{"formula": "hexagonal SrPd3Cu2", "sg": "P6/mmm", "xc": "GGA-PBEsol", "remark": "doubtful: two programs disagree under PBEsol", "refractive index at 193 nm": 1.035}
{"formula": "hexagonal ZrRuSi", "sg": "P-62m", "case": "uniaxial [11-20] strain of +4.5%", "xc": "TM", "refractive index at 193 nm": 1.946, "extinction coefficient at 193 nm": 1.995}
{"formula": "Fr2KInCl6", "sg": "Fm-3m", "xc": "GGA-PBEsol", "refractive index at 193 nm": 2.770, "extinction coefficient at 193 nm": 0.666, "long-wavelength refractive index (mean over directions)": 1.694, "birefringence (extraordinary less ordinary index)": 0.000}
{"formula": "rhombohedral NaClF6", "sg": "R-3", "xc": "r2SCAN meta-GGA", "remark": "doubtful: two programs disagree under PBEsol", "refractive index at 193 nm": 2.096, "extinction coefficient at 193 nm": 0.356}
{"formula": "tetragonal Al4GaN4As", "sg": "I-4m2", "case": "uniaxial [001] strain of +1.5%", "xc": "r2SCAN meta-GGA", "refractive index at 193 nm": 2.596, "extinction coefficient at 193 nm": 1.796}
{"formula": "monoclinic ordered Ta0.5Nb0.5S2", "sg": "P2/m", "xc": "r2SCAN+rVV10", "refractive index at 193 nm": 2.430, "extinction coefficient at 193 nm": 2.056}
{"formula": "hexagonal Mg4IrPtAl2", "sg": "P-6m2", "case": "at 6 GPa", "xc": "GGA-PBEsol", "remark": "doubtful: two programs disagree under PBEsol", "refractive index at 193 nm": 1.337}
{"formula": "monoclinic ordered TlAlSe1.5S0.5", "sg": "Pm", "xc": "TPSSh", "remark": "doubtful", "refractive index at 193 nm": 2.091}
{"formula": "trigonal Mg6Rh2Pt", "sg": "P-3m1", "xc": "r2SCAN meta-GGA", "remark": "doubtful: two programs disagree under PBEsol", "refractive index at 193 nm": 0.977}
{"formula": "tetragonal ordered Cs0.5K0.5CaAs", "sg": "P4mm", "xc": "GGA-PBEsol", "refractive index at 193 nm": 1.075, "extinction coefficient at 193 nm": 1.283, "long-wavelength refractive index (mean over directions)": 2.482}
{"formula": "Cu7Si2", "sg": "P-3m1", "xc": "r2SCAN meta-GGA", "remark": "doubtful: two programs disagree under PBEsol", "refractive index at 193 nm": 1.620}
{"formula": "rhombohedral HfPd4Al3", "sg": "R-3m", "xc": "GGA-PBEsol", "remark": "doubtful: two programs disagree under PBEsol", "refractive index at 193 nm": 1.802}